At the RPBE level, NbTiC in P3m1 (remark: doubtful: it includes the strain energy of another functional's geometry) shows a ΔH_f of -0.59 eV per atom.

At the LDA level, Zr₄C₂SeS in P6̄m2 (periodic 1/1 multilayer) shows a density of states within about 0.4 eV of the Fermi energy of 0.246 states/eV per atom.

At the r²SCAN level, a sheet of molybdenum(IV) selenide (MoSe₂) shows an electron affinity (EA) of 3.86 eV.

At the SevenNet-0+D3(BJ) (machine-learned potential) level, LiCuTa2O6 in R32 (1 + 1 superlattice) shows a volume of 10.9 Å3/atom.

According to PBEsol, tantalum dioxide fluoride (TaO₂F) in P4/mmm (remark: doubtful) has an orientationally averaged effective hole mass (harmonic average) of 1.732 m_0.

According to LDA (VWN), a sheet of indium(II) telluride (InTe) (two monolayers stacked with a 180° twist, tellurium over hollow sites) (remark: doubtful: it includes the strain energy of another functional's geometry) has a bilayer binding energy of 0.187 J m⁻².

According to PBE, Ga₆As₄BiSb in P4̄m2 (periodic 1/1 multilayer) has a ΔH_f of -0.22 eV per atom.

At the PBE level, tantalum diarsenide (TaAs₂) in C2/m shows a ΔH_f of -0.47 eV per atom.